Calculated properties

a free-standing (011) film of 8 cation layers cut from polar orthorhombic (Pca21) HfO2, polar axis c, with 1 NH3 taken up on each face per 37 Å² cell by LDA on r²SCAN+rVV10 geometries (remark: not checked against measurements; includes the effect of the field from its faces' net charge; the bare film is only metastable; it may have no barrier to the lower form; only metastable) → ΔE per adsorbed NH$_3$ with respect to the clean film (negative when adsorption is favored) -1.632 eV
Rh (No. 225), I randomly substituted for Rh, 5.8 per 100 lattice sites, atoms at rest, averaged over directions by r²SCAN + Kubo-Greenwood on PBEsol geometries → ρ$_{res}$ 25.1 uOhm cm, concentration-normalised residual resistivity of the defects 4.4 μΩ cm per % of sites
bare Mo(110), C atom (in C2H6NSi; bonded to 3 H and N; one of 2 alike) of reacted SiH3(NMe2) (split into C2H6NSi (on Mo) and 3 × H (on Mo)), coverage 0.89 per nm² by RPBE ΔSCF on r²SCAN+rVV10 geometries (remark: its lab check passed, but had no case like this; other products may be lower; the hole is probably overscreened in this small cell; a charge-transfer final state, so the main line may lie higher) → C 1s binding energy (referenced to the Fermi level, calibrated to one measured line) 285.82 eV
α-cristobalite SiO2(101) with 4.9 single silanols per nm², reaction O-WF5* + iPrOH → O-WF4(OiPr)* + HF (co-reactant's ligand exchange; following O-H* + WF6 → O-WF5* + HF; the grafted W is bonded to one O of the surface), 1.63 nm² cell by HSE06-D3(BJ)//r²SCAN+rVV10 → vacuum-aligned lowest empty level of the slab after reaction and purge of any gaseous product -3.98 eV
interstitial metal atom, Ti, in a-SiN:H with hydrogen concentration of 20 at.%, mean over cells' lowest sites by r²SCAN+rVV10 on r²SCAN geometries (remark: not checked against measurements; the glass is a bond-switching model) → E(3+/2+) - E$_{VBM}$ 0.47 eV, E(2+/+) - E$_{VBM}$ 0.83 eV, E(+/0) - E$_{VBM}$ 2.12 eV
F_i at the B20-CoSi(001)/Ti(0001) commensurate interface, most stable interstitial site, one solute atom per 1.15 nm², matched at 6:15 surface cells, rotated by 0°, Ti strained by 3.4% and -0.5% by DFT-r2SCAN (remark: not checked against measurements; an idealized interface, with no sites tried inside the Ti; the partner has distorted; r2SCAN probably overstates its magnetism; a lower, rearranged form isn't counted; may not be fully relaxed; the host has moments that may be an artifact; the interface was relaxed in a higher electronic state) → E$_{segr}$ vs interstitial solute in bulk CoSi (<0 = bound) -6.35 eV
Ru(0001) B step with a triangular microfacet, Ni at every third edge position and a single Ru adatom at it by DFT-PBEsol (remark: the same calculation in r2SCAN+rVV10 missed its lab check on barriers; a lower route may have been missed; functionals disagree on its spin; the added element's arrangement is assumed) → migration barrier on the upper terrace, by hopping 0.718 eV, activation energy for adatom hopping along the foot of the step 0.745 eV
ZrB$_2$ (No. 191), $\mathrm{Pt_{Zr}}$, rich limits set by the pure elements or spontaneous vacancies, ignoring other compounds by optB86b-vdW on r²SCAN geometries (remark: not checked against measurements; may not be converged with the cell's size) → solution energy of Pt under Zr-rich conditions, relative to bulk Pt 5.52 eV, solution energy of Pt under B-rich conditions, relative to bulk Pt 2.36 eV